With detailed balance with unit sticking on optB88-vdW//rev-vdW-DF2, we obtain for SiH3Cl adsorbed on Si-terminated PtSi(011) (axes b < a < c) (remark: the same calculation in rev-vdW-DF2 missed its lab check on binding energies) a log10 k_des (s⁻¹) at 200 °C of 11.2, a log10 k_des (s⁻¹) at 300 °C of 11.8 and a log10 k_des (s⁻¹) at 400 °C of 12.1.

With rev-vdW-DF2, we obtain for an adlayer of C6H6 on Si/Ti-terminated C54-TiSi2(131) (axes a < b < c) (1.84 nm² cell) (remark: at best metastable in rev-vdW-DF2; a forced packing, past saturation) a work function at an adsorbate density of 3.3 nm⁻² of 3.33 eV and a mean Bader charge per adsorbate at 3.3 per nm² of -0.38 e.

Calculations on an O atom (bonded to 1 In, 1 Ga and 1 Zn; 3.77 Å from the defect) at an O vacancy holding one H (charge +1; as H on metal; the missing O was bonded to 2 In, 1 Ga and 1 Zn; nearest metals Ga at 1.7 Å, Zn at 2.0 Å, In at 2.6 Å, In at 2.9 Å and Ga at 3.2 Å) in amorphous InGaZnO4 of low density (5.53 g/cm³) with r2SCAN (remark: not checked against measurements; a learned potential made the glass; without the cell's charged background, about 0.2 eV higher per unit of positive charge; with the core hole its sign may differ) yield an O 1s binding energy shift without final-state effects, relative to the O average in the defect-free film of -0.18 eV and an O 1s BE shift (initial state only, same atom, defective minus pristine) of 0.00 eV.

Calculations on the gas-phase dissociative ionization e⁻ + BMeCl → BMe + Cl⁺ + 2 e⁻ with PBE0-D3(BJ)//ωB97X-D3(BJ) (remark: not checked against measurements) yield a thermodynamic threshold (T = 0 K) of 17.34 eV.